Simulation summary

rSCAN gives ordered AlP0.75As0.25 (I-42m) (ε_biax = -1% in the (001) plane) a CBM effective mass of 0.31 m_e.